{"compound": "CdZnSeTe", "space_group": "Pmm2", "method": "SevenNet-l3i5 (machine-learned potential)", "incompressibility [GPa]": 44}